Calculated properties

## 1T-SiTe2 (P-3m1)
r2SCAN+rVV10 results
highest phonon frequency: 332 cm-1
mean phonon frequency: 145 cm-1
Debye temperature of the mean phonon frequency: 278 K
widest phonon gap: 54 cm-1
zero point energy: 26.9 meV/atom
isochoric specific heat at 298 K: 0.251 J/(g K)

## BaSr4S5 (Immm), holes
HSE06 with spin–orbit coupling results
Seebeck coefficient at 300 K (doping 1e+18 per cm³): 546 μV/K
Seebeck coefficient at 300 K (doping 1e+19 per cm³): 350 μV/K
Seebeck coefficient at 300 K (doping 1e+20 per cm³): 178 μV/K
Seebeck coefficient at 300 K (doping 1e+21 per cm³): 87 μV/K

## monoclinic scandium(III) oxide, holes
r2SCAN with spin–orbit coupling results
highest power factor over relaxation time (300 K): 9.3 ×10¹⁰ W/(m K² s)
highest power factor over relaxation time (600 K): 25 ×10¹⁰ W/(m K² s)
highest power factor over relaxation time (900 K): 36 ×10¹⁰ W/(m K² s)

## stannite CZGS (I-42m), S 2p3/2 core level
hybrid DFT (HSE06) results
binding energy from the valence band top: 161.55 eV